tellurantimony (diantimony tritelluride), carbon at the tellurium position, Wyckoff 6c, CN = 3 (Sb), d_avg = 3.00 Å
functional: r²SCAN+rVV10
Q_Bader(C), q = -2: -1.38 e

zinc-blende aluminium antimonide, carbon at the aluminum position
functional: r²SCAN+rVV10
Q_Bader(C), q = +1: -1.04 e
Q_Bader(C), q = 0: -0.96 e
Q_Bader(C), q = -1: -0.88 e

an adatom of C on free-standing monolayer InSe
functional: HSE06
remark: the same atoms are lower as another defect; such sites, shapes and spins missed their lab check
Bader partial charge on the C atom, cell charge +1: -0.79 e
net spin magnetic moment (q = 0): 0.0 μ_B
d_min(C–Se) in charge state 0: 1.80 Å
z(C) − z(outer atomic plane), charge state q = 0: 0.04 Å
Bader partial charge on the C atom, cell charge 0: -0.77 e
net spin magnetic moment (q = -1): 1 μ_B

orthorhombic diantimony triselenide [Pnma], carbon at the antimony position, Wyckoff 4c, CN = 5 (Se), d_avg = 2.84 Å
functional: r²SCAN+rVV10
Q_Bader(C), q = +1: -0.63 e
Q_Bader(C), q = 0: -0.63 e
Q_Bader(C), q = -1: -0.67 e

monoclinic HfO2 [P21/c], C on Hf's site
functional: r²SCAN
remark: this charge state isn't settled
Q_Bader(C), q = +3: 2.36 e
Q_Bader(C), q = 0: 2.35 e
Q_Bader(C), q = -2: 1.21 e
Q_Bader(C), q = -4: 0.12 e

2H-MoSe2 [P63/mmc], interstitial C
functional: r²SCAN+rVV10
Q_Bader(C), q = 0: -1.05 e
Q_Bader(C), q = -1: -1.08 e

bixbyite yttrium sesquioxide, carbon at the yttrium position, at the 24d position, 6 × O at ⟨d⟩ = 2.28 Å
functional: r²SCAN
Q_Bader(C), q = +1: 2.31 e
Q_Bader(C), q = -1: 1.11 e
Q_Bader(C), q = -2: 0.46 e
Q_Bader(C), q = -3: -0.16 e

wurtzite CdSe [P63mc], C on Cd's site
functional: r²SCAN+rVV10
remark: this charge state isn't settled
Q_Bader(C), q = +2: -0.39 e
Q_Bader(C), q = 0: -0.15 e